Computed values

At the ωB97M-V/SMD//B3LYP-D4 with no outer waters level, the aqueous conversion of [MoO2(C7H4O3)(OH)(H2O)]⁻ (distorted octahedral, singlet, ligand bound by 1 carboxyl O and 1 phenolic O) to [MoO3(C7H5O3)]⁻ (tetrahedral, singlet, ligand bound by 1 carboxyl O, protonated at phenolic O) (balanced by liquid water; ligand, in any protonation state: salicylate) (remark: not checked against measurements) shows a ΔG°(25 °C) of -5.2 kJ mol⁻¹. At the LC-ωPBE-D3(BJ)/SMD//B3LYP-D4 with no outer waters level, the aqueous conversion of [Cd(CH2N5)2(H2O)4] (distorted octahedral, singlet, ligand bound by 2 ring N) to [Cd(CH2N5)2(H2O)3] (trigonal bipyramidal, singlet, ligand bound by 2 ring N) (balanced by liquid water; ligand, in any protonation state: 5-aminotetrazolate) (remark: not checked against measurements) shows a ΔG°(25 °C) of -5.9 kJ mol⁻¹. According to ωB97M-V/SMD//B3LYP-D4 with 12 explicit outer waters and a learned potential's vibrations, the aqueous conversion of [Ce(C6H5O7)(OH)(H2O)4]⁻ (dodecahedral, doublet, ligand bound by 1 alcohol OH and 2 carboxyl O, protonated at coordinated alcohol O) to [Ce(C6H5O7)(OH)(H2O)3]⁻ (capped trigonal prismatic, doublet, ligand bound by 1 alcohol OH and 2 carboxyl O, protonated at coordinated alcohol O) (balanced by liquid water; ligand, in any protonation state: citrate) (remark: not checked against measurements; unsure by about 10 kJ/mol) has a ΔG°(25 °C) of 28.0 kJ mol⁻¹. According to r2SCAN-D4/SMD//B3LYP-D4 with no outer waters, the aqueous conversion of [Pb(HPO4)(H2O)4] (roughly square pyramidal, singlet, ligand bound by 1 phosphoryl O, protonated at phosphoryl O) to [Pb(HPO4)(H2O)3] (pyramidal, with the ion at the apex, singlet, ligand bound by 1 phosphoryl O, protonated at phosphoryl O) (balanced by liquid water; ligand, in any protonation state: phosphate) (remark: not checked against measurements) has a ΔG°(25 °C) of -9.4 kJ mol⁻¹.